First-principles data

crystal & space group & functional & result \\
\hline
Zr2PdPtCu2In2 & P-4m2 & r²SCAN & ħω_p 3.48 eV; Fermi-surface rms average of v_F 4.67 ×10⁵ m/s; figure of merit ρ_0λ 20.2 ×10⁻¹⁶ Ω m²; ω_p,min 3.37 eV; highest plasma frequency ω_p in any direction 3.53 eV; resistivity × MFP along the best axis 19.3 ×10⁻¹⁶ Ω m² \\
Sn5Ag & Cmmm & r²SCAN & ρλ product along the least favorable axis 12.3 ×10⁻¹⁶ Ω m² \\
CmS2Br2 & C2/m & r2SCAN+rVV10 & hole DOS mass m_dh 14 m0; hole effective density of states (Nv) at 300 K 1.3e+21 cm⁻³; separation of the two highest valence bands in the VBM spin channel 0.27 eV \\
AmCl5 & P-1 & r2SCAN+rVV10 shifted to the HSE06 gap & zero-frequency electronic refractive index 1.95; electronic contribution to the dielectric constant 3.81; real part of the complex refractive index at 589 nm 2.04; optical birefringence (λ → ∞) 0.444; birefringence at a wavelength of 589 nm 0.521; threshold energy for direct absorption of 1 per micrometer 2.81 eV \\
C28H36O2S4Si2 & P-1 & r2SCAN+rVV10 & electron DOS effective mass 2.9 m0; effective conduction band density of states (300 K) 1.3e+20 cm⁻³; energy of the next conduction band above the lowest one 1.73 eV; hole effective mass m_h* 0.61 m0; hole DOS mass m_dh 3.1 m0; hole effective density of states (Nv) at 300 K 1.4e+20 cm⁻³ \\
NdKTe4 & P4/nbm & r2SCAN+rVV10 & potassium 3p occupation number per atom 6.0; potassium 3p band centre (filled states only, valence band top at zero) -14.58 eV; neodymium 5d occupation number per atom 2.0; tellurium 5s occupation number per atom 1.8; tellurium 5s band centre (filled states only, valence band top at zero) -11.34 eV; tellurium 5p occupation number per atom 4.4 \\
tetragonal BiLaOS2 & - & r2SCAN+rVV10 & m* of holes parallel to the (001) plane 0.16 m0; effective hole mass along the crystallographic c axis 8.6 m0 \\
ZnNiY & P-62m & r²SCAN & average volume per atom 17.6 Å3/atom \\
strontium thiocyanate & C2/c & r²SCAN & hole effective mass at 34 degrees from the crystallographic a direction 1.2 m0; hole effective mass along the b axis 1.9 m0; valence-band hole effective mass at an angle of 34° to the reciprocal axis c* 19 m0 \\
SrUNbO6 & P-31c & HSE & calculated E_g^dir 3.37 eV \\
CaCsAsO4 & P21/m & r²SCAN & E_f -2.25 eV/atom \\
IrSrP & P213 & r²SCAN & K_0 108 GPa \\